formula, symmetry, system, method, result
Cd₃BeSe₄, "R3m, rhombohedral", -, r²SCAN, conduction-band effective mass 0.13 m₀
InNiF6, R-3, spins ferromagnetic, DFT-LDA, total magnetic moment per atom 0.13 μ_B/atom
SrCaAu2Ga2, P-3m1, "-3% uniaxial strain along [0001], other dimensions held", r²SCAN, ⟨d_NN⟩ 2.835 Å; min. Ca–1NN distance 3.099 Å; first-shell Ca bond distance (max.) 3.102 Å
Ti2RhAl5, C2/m, -, HSE, calculated bandgap energy 0.00 eV